Simulation summary

CuAl<sub>3</sub>As<sub>2</sub>Te<sub>2</sub> (space group #115) | GGA-PBEsol | hole conductivity effective mass (directional harmonic mean): 0.264 m_0 | polycrystalline shear modulus in the Voigt-Reuss-Hill approximation: 30.92 GPa | VRH Young's modulus: 80.02 GPa | elastic stiffness coefficient c<sub>11</sub>: 114.0 GPa | elastic stiffness coefficient c<sub>12</sub>: 30.44 GPa
MgSnPSb (space group I212121), on the lattice of MgSnPAs | r2SCANh | calculated minimum direct band gap: 1.339 eV
SnSTe (space group #166) | SCAN+rVV10 | cell volume per atom: 27.5 Å3/atom
chalcopyrite ZnGeAs<sub>2</sub> | N12 | calculated minimum direct band gap: 0.215 eV [experiment: band gap = 1.15 eV (chalcopyrite, 300 K)]
Zr<sub>3</sub>AlN (space group #63), under uniaxial strain of +3% in the [010] direction, other dimensions fixed | GGA-PBEsol | mean density of states in a window of roughly ±0.2 eV centred on E<sub>F</sub>: 0.639 states/eV per atom | strain energy per atom: 9.292 meV per atom | σ (uniaxial, tension positive): 5.709 GPa
YCo2As2 (space group I4/mmm) | GGA-PBEsol | ΔE<sub>f</sub>: -0.78 eV/atom
Ba<sub>2</sub>FeTaO<sub>6</sub> (space group #123), (001)-plane biaxial strain: +1.6% | PET-OMat-S (machine-learned potential) (remark: not the ground state) | cell volume per atom: 14.1 Å3/atom
Zn4Se2STe (space group I-42m) | Stillinger-Weber (force field) | cell volume per atom: 23.5 Å3/atom